Relaxed structures from a DFT study of the reaction MoF5* → MoF4* + F* on Si-terminated tetragonal MoSi2(112) precovered with 3.2 N(CH3)2 per nm²

They can include metastable forms and reference structures, such as a clean host or a free molecule. Learned potentials proposed many of the starting structures, and made any amorphous part.

A slab (C8H24Mo24N4Si60), relaxed in rev-vdW-DF2 with the first 48 atoms held:
120
Lattice="12.8556 0 0 -3.222 9.6417 0 0 0 25" pbc="T T F"
Si 3.178 3.18 6
Si 9.606 3.18 6
Si -0.039 6.394 6
Si 6.389 6.394 6
Si 3.172 9.608 6
Si 9.6 9.608 6
Si 5.609 2.397 6.673
Si 12.036 2.397 6.673
Si 2.392 5.611 6.673
Si 8.82 5.611 6.673
Si -0.825 8.825 6.673
Si 5.603 8.825 6.673
Mo 1.581 1.583 7.321
Mo 8.009 1.583 7.321
Mo 4.793 4.797 7.321
Mo 11.22 4.797 7.321
Mo 1.576 8.011 7.321
Mo 8.004 8.011 7.321
Si 3.982 0.769 7.968
Si 10.41 0.769 7.968
Si 0.765 3.983 7.968
Si 7.193 3.983 7.968
Si 3.977 7.197 7.968
Si 10.404 7.197 7.968
Si 3.196 3.199 8.641
Si 9.624 3.199 8.641
Si -0.02 6.413 8.641
Si 6.407 6.413 8.641
Si 3.191 9.627 8.641
Si 9.619 9.627 8.641
Mo 5.597 2.385 9.289
Mo 12.024 2.385 9.289
Mo 2.38 5.599 9.289
Mo 8.808 5.599 9.289
Mo -0.836 8.813 9.289
Mo 5.591 8.813 9.289
Si 1.57 1.571 9.937
Si 7.997 1.571 9.937
Si 4.781 4.785 9.937
Si 11.209 4.785 9.937
Si 1.564 7.999 9.937
Si 7.992 7.999 9.937
Si 4 0.787 10.609
Si 10.428 0.787 10.609
Si 0.784 4.001 10.609
Si 7.212 4.001 10.609
Si 3.995 7.215 10.609
Si 10.423 7.215 10.609
Mo 9.621 9.62 11.247
Mo 3.202 3.19 11.259
Mo 9.612 3.198 11.251
Mo -0.023 6.411 11.258
Mo 6.416 6.404 11.252
Mo 3.182 9.63 11.26
Si 5.607 2.409 11.843
Si -0.821 8.833 11.839
Si 12.04 2.409 11.863
Si 2.391 5.62 11.872
Si 8.829 5.611 11.86
Si 5.605 8.835 11.874
Si 1.574 1.573 12.745
Si 8.031 1.559 12.739
Si 4.792 4.794 12.736
Si 1.589 7.996 12.736
Si 8.019 8 12.737
Si 11.216 4.775 12.787
Mo 10.452 0.797 13.129
Mo 0.793 3.997 13.125
Mo 4.009 7.218 13.119
Mo 4.021 0.808 13.18
Mo 7.233 4.023 13.18
Mo 10.436 7.221 13.156
Si 9.637 3.126 13.841
Si 3.171 3.158 13.839
Si 6.393 6.36 13.824
Si 9.606 9.587 13.83
Si 0.011 6.323 13.853
Si 3.226 9.522 13.865
Si 5.831 2.287 14.285
Si -0.693 8.747 14.282
Si -0.619 2.334 14.486
Si 2.659 5.49 14.485
Si 9.013 5.547 14.497
Si 5.932 8.683 14.479
H 8.611 1.149 16.248
N -0.629 2.345 16.22
N 2.642 5.603 16.229
N 8.966 5.559 16.236
H 1.918 7.582 16.17
N 5.84 8.734 16.226
H 0.186 4.282 16.323
H 11.357 0.431 16.441
H 7.762 3.839 16.392
H 10.13 7.305 16.375
H 3.37 3.657 16.586
H 6.333 6.714 16.555
C 8.427 0.243 16.847
H 7.327 0.109 16.937
C 2.04 6.751 16.883
C -0.291 3.536 16.976
C 8.318 4.536 17.036
C 9.65 6.564 17.031
C 5.785 7.534 17.043
C 11.719 1.27 17.053
C 3.117 4.576 17.137
H 4.748 7.195 17.225
H 1.041 6.505 17.3
H -1.195 3.992 17.429
H 9.06 3.958 17.623
H 12.509 0.897 17.733
H 10.877 1.622 17.679
H 4.026 4.906 17.678
H 10.43 6.107 17.671
H 2.67 7.112 17.717
H 8.938 7.094 17.693
H 0.405 3.289 17.798
H 7.604 4.987 17.753
H 8.833 0.408 17.861
H 2.352 4.322 17.893
H 6.262 7.724 18.023
